Calculated properties

When bulk ScP (Fm-3m) is measured, the band gap is 1.1 eV. Calculations on a (001)-oriented B1 ScP surface (15.8 Å film) with vdW-DF-cx yield a calculated electronic band gap of 0.00 eV. With HSE06@PBE, we obtain for a sheet of SnPtS2Se2 in C2/m (1 layer) a calculated electronic band gap of 1.46 eV. In the lab, bulk PtSi (B31, Pnma) shows a band gap of 0 eV (a metal, no gap). With GGA-PBEsol, we obtain for a (010)-oriented orthorhombic PtSi surface in Pnma (9.0 Å film) a calculated electronic band gap of 0.00 eV. With HSE06@PBE, we obtain for the (001) surface of Na2Be2O3 in P21/c (9.8 Å film) a calculated electronic band gap of 4.63 eV.